When the (001) surface of tetragonal BaO2 (I4/mmm) (6.9 Å film) is calculated with GGA-PBE, the average nearest-neighbour interatomic distance is 1.901 Å, the film thickness t from the outermost nuclear positions is 4.979 Å and the minimum atomic pair distance r_min is 1.511 Å. When the (110) surface of BeTe (F-43m) (7.9 Å film) is calculated with HSE, the E_vac − E_VBM is 5.81 eV. When a neutral O vacancy (next to 2 Ir and 1 Nb) in NbWIr2O8 (Cmmm) (24-atom cell) is calculated with optB88-vdW, the density of states N(E) averaged over approximately E_F ± 0.4 eV is 0.331 states/eV per atom. We ran GGA-PBEsol on the (100) surface plane of orthorhombic HfPtGe2 (Pmn21) (film 5.7 angstroms in thickness) and found that its surface energy per unit area is 1.53 J m⁻². We ran r²SCAN on Cs2AgSbCl6 double perovskite and found that its harmonic mean of the directional hole effective masses is 0.415 m_e. When a neutral Zn-on-Cd antisite (site 2 of 3) in Cd5ZnO6 (P-3m1) (36-atom cell, from the pure elements) is calculated with MACE-MPA-0 (machine-learned potential), the formation enthalpy is -0.30 eV. We ran PBE+D3(BJ) on neutral antisite In on the Sb sublattice in trigonal InSb (P3m1) (cell size N_atoms = 36) (remark: doubtful) and found that its total magnetic moment per cell is 0.235 Bohr magnetons and its largest atomic spin magnetic moment is 0.053 Bohr magnetons. When P substituting for O (site 2 of 3) in RhIr3O8 (Cmmm) (1 in 16) is calculated with GGA-PBEsol, the cell length a is 6.314 Å, the unit cell dimension b is 6.565 Å, the length of lattice vector c is 6.358 Å, the average bond length at the dopant site (3 nearest neighbors) is 2.121 Å and the volume change per atom is 4.328 %. When a Zn substitutional on Ga in monoclinic Li2GaAlO4 (C2/m) (substitution level 1/4) is calculated with PET-OMat-S (machine-learned potential), the energy of substitution is 2.72 eV. When orthorhombic In4PSb3 (Pmm2) is calculated with GGA-PBEsol, the calculated energy separation between the highest filled and lowest empty states is 0.000 eV. When a Cr substitutional on Mn (site 1 of 2) in rhombohedral BiMn2SbO6 (R3) (substitution level 1/6) is calculated with GGA-PBE, the total magnetic moment per cell is 23 Bohr magnetons and the largest atomic spin magnetic moment is 3.804 Bohr magnetons. When the (100) surface plane of orthorhombic PtPdGeSi (Pmn21) (film 5.4 angstroms in thickness) is calculated with GGA-PBEsol, the density of states N(E) averaged over approximately E_F ± 0.2 eV is 0.451 states/eV per atom. We ran PBE+D3 on hexagonal Ga2SeS (P-6m2) and found that its calculated widest DOS gap near the Fermi level E_F is 1.074 eV and its calculated energy separation between the highest filled and lowest empty states is 1.074 eV. We ran DFT-LDA on a 2D form of Hf3S5Te (remark: doubtful) and found that its EA is 5.18 eV. When the (010) surface plane of monoclinic NaSc2AgO4 (C2/m) (film 4.8 angstroms in thickness) is calculated with GGA-PBEsol, the average nearest-neighbour interatomic distance is 2.079 Å, the film thickness t from the outermost nuclear positions is 3.327 Å and the minimum atomic pair distance r_min is 1.962 Å. When a neutral vacancy on the S sublattice (site 4 of 4) in monoclinic KInP2S7 (C2) (cell size N_atoms = 33) is calculated with HSE06@PBE, the calculated widest DOS gap near the Fermi level E_F is 3.017 eV and the calculated energy separation between the highest filled and lowest empty states is 3.017 eV.